We ran r2SCAN+rVV10 on a surface Ni atom (bonded to 6 Al and 4 Ni, and to Cl of the adsorbate; 0.2 Å below the adsorbate-free surface's top heavy atom; one of 2 alike) beside reacted SOCl2 (split into OS (on Al and Ni) and 2 × Cl (on Al and Ni)) on bare NiAl (110) substrate (surface concentration Γ = 1.08 nm⁻²) (remark: other products may be lower) and found that its length of the shortest nickel–aluminum bond is 2.37 angstrom, its Ni-Al bond length (max) is 2.59 angstrom, its shortest Ni-Ni bond distance is 2.72 angstrom, its largest bond length d(Ni–Ni) is 2.86 angstrom and its distance from surface Ni to the bonded Cl atom of the adsorbate is 2.47 angstrom.